AuCd-type MoPt
functional: DFT-r2SCAN
negative of the reaction energy (−ΔE_r) with solid S: 1.35 eV per S atom
first-stage gravimetric S uptake capacity: 11.0 %

Co3Fe2 in I4/mmm, No. 139
functional: DFT-r2SCAN
negative of the reaction energy (−ΔE_r) with solid S: 1.02 eV per S atom
first-stage gravimetric S uptake capacity: 3.7 %

Fe3LiNi12 in Im-3m, No. 229
functional: DFT-r2SCAN
negative of the reaction energy (−ΔE_r) with solid S: 4.445 eV per S atom
first-stage gravimetric S uptake capacity: 1.8 %

ZrCuSn in Pnma
functional: DFT-r2SCAN
negative of the reaction energy (−ΔE_r) with solid S: 2.45 eV per S atom
first-stage gravimetric S uptake capacity: 5.9 %